Calculated properties

Calculations on monoclinic vanadium platinum telluride (VPtTe4) (C2/m, monoclinic) with PBE+D3(BJ) yield a net spin moment of 0.2 μB per atom.